At the rev-vdW-DF2 level, the dissociation of adsorbed (CH3)2NNH2 into adsorbed CH3N(CH2)NH2 and H on NH-precovered Ir(111) (7.8 NH per nm²) (1.03 nm² cell) (remark: this method missed its lab check on clean surfaces' barriers; the layer has a lower arrangement that the search missed) shows an activation barrier relative to the adsorbed reactant of 1.43 eV and a transition-state energy referenced to the vapor-phase reactant of 0.66 eV.